MgCdSi2As4 (I-4); r²SCAN; surface energy for the energetically favored orientation and termination: 0.64 J m⁻²
Sc4Se3S (Cmmm); r²SCAN; surface energy for the energetically favored orientation and termination: 0.41 J m⁻²; Φ (lowest-energy face, lowest-energy termination): 2.97 eV
ZnSiSb2 (I-42d); r2SCAN+rVV10; surface energy for the energetically favored orientation and termination: 0.66 J m⁻²
yttrium palladium silicide Y4Pd3Si (Pmm2); r2SCAN+rVV10; surface energy for the energetically favored orientation and termination: 1.30 J m⁻²
Mg4RhAg3 (Im-3m); r²SCAN; surface energy for the energetically favored orientation and termination: 0.91 J m⁻²; Φ (lowest-energy face, lowest-energy termination): 4.14 eV
Sc4Pt3Ga intermetallic (R3m); r²SCAN; surface energy for the energetically favored orientation and termination: 1.28 J m⁻²; Φ (lowest-energy face, lowest-energy termination): 3.63 eV
MnCoAl2 (I4/mmm); r²SCAN; surface energy for the energetically favored orientation and termination: 1.71 J m⁻²
titanium molybdenum carbide Ti2Mo2C3 (C2/m); r²SCAN; surface energy for the energetically favored orientation and termination: 1.99 J m⁻²; Φ (lowest-energy face, lowest-energy termination): 4.00 eV